Simulation summary

r2SCAN gives As2Ba8Pd (space group C2/m, No. 12) an arsenic electric field gradient (V_zz) of -2.38 ×10²¹ V/m², a η_Q(As) of 0.19, an As NQCC (absolute value) of 17.9 MHz and a highest nuclear quadrupole resonance frequency of arsenic of 9.01 MHz.
r2SCAN gives the 193Ir Mössbauer resonance in AgCoIrO6 (space group P-31c, No. 163) a ΔE_Q(Ir) of -0.51 mm/s, an iridium electric field gradient (V_zz) of -2.93 ×10²¹ V/m² and a η_Q(Ir) of 0.93.